First-principles data

Task: estimate the HSE06 hybrid DFT result for neutral H at an interstitial site in CaB$_{2}$SnO$_{6}$ [R$\bar{3}$, #148] (40-atom cell).
Answer: computed largest gap near E$_{F}$ 3.039 eV, computed energy gap between occupied and unoccupied states 1.551 eV and total spin magnetic moment of the cell 1 μ_B

Task: estimate the DFT (PBEsol) result for Zr$_{2}$CoS$_{4}$ (zirconium cobalt sulfide) [Cm, #8].
Answer: net spin moment 0.09 μB per atom

Task: estimate the GAM result for the (100) surface of Pd7Au5 [C2/m] (19.2 Å film).
Answer: density of states within about 0.2 eV of the Fermi energy 1.161 states/eV per atom

Task: estimate the r2SCAN meta-GGA result for BaCuBiTe$_{3}$ (barium copper bismuth telluride) [P2$_{1}$/m, #11].
Answer: atomic volume 34.1 Å^3/atom

Task: estimate the r2SCAN meta-GGA result for Ru at the Pt position in pyrite PtN$_{2}$ (1 in 8) (remark: doubtful: the moment doesn't fit the electron count, so bands are partly filled on this k-mesh).
Answer: total spin magnetic moment of the cell 1.611 μ_B and maximum local spin moment 0.971 μ_B

Task: estimate the DFT (PBEsol) result for neutral interstitial Ir in Ir$_{2}$HgO$_{6}$ (iridium mercury oxide) [P$\bar{3}$1m, #162] (27-atom cell) (remark: doubtful: two programs disagree under PBEsol).
Answer: total spin magnetic moment of the cell 0.000 μ_B

Q: What does HSE06 hybrid DFT give for Cd at the Ag position in AgGa$_{2}$Se$_{4}$ (silver gallium selenide) [P$\bar{4}$2m, #111] (1 in 4) (remark: doubtful: it includes the strain energy of another functional's geometry)?
A: The substitution energy E$_{sub}$ is -1.53 eV.

Q: What does r2SCAN meta-GGA give for the intermetallic MgSc$_{3}$Ni$_{2}$ (110) surface [P4/mmm, #123] (8.9 Å film)?
A: The WF is 3.44 eV.

Task: estimate the r2SCAN meta-GGA result for the intermetallic Ti$_{2}$Co$_{2}$Cu (100) surface [P4/mbm, #127] (13.3 Å film).
Answer: density of states within about 0.2 eV of the Fermi energy 0.799 states/eV per atom

Task: estimate the HSE12s+SOC result for the intermetallic LaPdGaAl$_{2}$ (010) surface [Imm2, #44] (8.7 Å film).
Answer: computed bandgap 0.00 eV

Task: estimate the r2SCAN meta-GGA result for Sr$_{2}$MgAu$_{4}$Ge$_{3}$ (strontium magnesium gold germanide) [P$\bar{4}$m2, #115].
Answer: a 4.450 Å and unit-cell parameter c 10.96 Å

Q: What does DFT (PBEsol) give for BaAuGe (barium gold germanide) [P2$_{1}$3, #198]?
A: The density of states within about 0.4 eV of the Fermi energy is 0.483 states/eV per atom.

Q: What does r2SCAN meta-GGA give for neutral H at an interstitial site in Zr$_{3}$C$_{2}$ (zirconium carbide) [R$\bar{3}$m, #166] (35-atom cell)?
A: The largest host-atom relaxation distance is 0.022 Å.

Task: estimate the MN15 result for BaSr$_{2}$BN$_{3}$ [P4/mmm, #123].
Answer: computed bandgap 1.98 eV

Task: estimate the DFT (PBEsol) result for Hf$_{3}$Ta$_{4}$C$_{7}$ (hafnium tantalum carbide) [R$\bar{3}$m, #166].
Answer: density of states within about 0.4 eV of the Fermi energy 0.246 states/eV per atom, polycrystalline shear modulus in the Voigt-Reuss-Hill approximation 215.9 GPa, Young's modulus (Voigt–Reuss–Hill average) 522.7 GPa, elastic stiffness c11 573.2 GPa, elastic stiffness c12 150.5 GPa and elastic stiffness c13 177.4 GPa

Q: What does r2SCAN meta-GGA give for In substituting for Sb in Zr6RhSb2 [P31m] (1 in 6)?
A: The substitution energy E$_{sub}$ is 1.51 eV.

Task: estimate the r2SCAN meta-GGA result for N at the C position in ZrHfCS [P$\bar{6}$m2, #187] (1 in 8).
Answer: a 3.399 Å, unit-cell parameter c 12.09 Å, average distance from the dopant site to its 6 nearest neighbors 2.305 Å and change in cell volume per atom -0.484 %

Q: What does r2SCAN+rVV10 give for Sb at the S position (6-fold site) in PbSnS$_{2}$ (lead tin sulfide) [R3m, #160] (1 in 14)?
A: The a is 4.021 Å, the unit-cell parameter c is 22.58 Å, the average distance from the dopant site to its 6 nearest neighbors is 3.089 Å and the change in cell volume per atom is 0.726 %.

Task: estimate the r2SCAN+SOC result for the (11$\bar{2}$0) facet of Ba$_{2}$AuSi (barium gold silicide) [R3m, #160] (8.9 Å film).
Answer: WF 2.40 eV

Q: What does DFT (PBEsol) give for Zn at the Al position in Ba$_{3}$AlO$_{5}$ (barium aluminum oxide) [I4/mcm, #140] (1 in 8)?
A: The substitution energy E$_{sub}$ is 5.84 eV.

Q: What does DFT (PBEsol) give for the (0001) facet of Ba$_{3}$CrN$_{3}$ (barium chromium nitride) [P6$_{3}$/m, #176] (8.1 Å film)?
A: The density of states within about 0.2 eV of the Fermi energy is 0.432 states/eV per atom.

Task: estimate the DFT-LDA result for the intermetallic MoCo$_{3}$Al$_{2}$ (101) surface [P4/mmm, #123] (5.2 Å film).
Answer: WF 4.38 eV

Task: estimate the DFT (PBEsol) result for the (110) surface of YbAu2 [I4/mmm] (10.3 Å film) (remark: doubtful).
Answer: density of states within about 0.2 eV of the Fermi energy 5.015 states/eV per atom

Q: What does r2SCAN meta-GGA give for the In$_{4}$GeS$_{3}$ (100) surface [I4/mmm, #139] (13.9 Å film)?
A: The density of states within about 0.2 eV of the Fermi energy is 0.239 states/eV per atom.

Q: What does DFT-LDA give for neutral H at an interstitial site in intermetallic Nb$_{2}$MoGa$_{2}$ [P4/mbm, #127] (30-atom cell, from the pure elements) (remark: doubtful: it includes the strain energy of another functional's geometry)?
A: The E$_{form}$ is -0.79 eV.

Q: What does r2SCAN meta-GGA give for a sheet of In$_{2}$TeSe [P6$_{3}$mc, #186] (2 layers) (remark: doubtful)?
A: The electron affinity (EA) is 4.67 eV.

Q: What does HSE06 hybrid DFT give for the (110) surface of HfAuIn [I4/mmm] (9.5 Å film) (remark: doubtful: it includes the strain energy of another functional's geometry)?
A: The γ$_{surf}$ is 1.20 J/m2.

Task: estimate the HSE06 hybrid DFT result for Na at the Ca position in BaCaZnSe$_{3}$ (barium calcium zinc selenide) [Cmcm, #63] (1 in 6).
Answer: substitution energy E$_{sub}$ 3.59 eV

Q: What does r2SCAN+D3(BJ)+SOC give for Cd$_{2}$P$_{3}$I [C2/c, #15] (remark: doubtful: it includes the strain energy of another functional's geometry)?
A: The E$_{form}$ is -0.38 eV/atom.

Q: What does HSE06 hybrid DFT give for a (010) film of Nb3Ru (about 9 Å thick ({110} on the underlying cubic axes), with Mo for the outermost Nb)?
A: The computed bandgap is 0.00 eV.

Q: What does HSE06 hybrid DFT give for the (11$\bar{2}$0) facet of Ba$_{2}$AuP (barium gold phosphide) [R3m, #160] (9.1 Å film)?
A: The ionization potential (IP) is 2.88 eV.

Q: What does DFT (PBEsol) give for SrTeO$_{4}$ [C2/c, #15]?
A: The polycrystalline shear modulus in the Voigt-Reuss-Hill approximation is 43.17 GPa, the Young's modulus (Voigt–Reuss–Hill average) is 108.2 GPa, the polycrystalline Poisson's ratio ν (Hill average) is 0.253, the polycrystalline P-wave velocity is 4.903 km s⁻¹ and the isotropic aggregate V$_{S}$ is 2.821 km s⁻¹.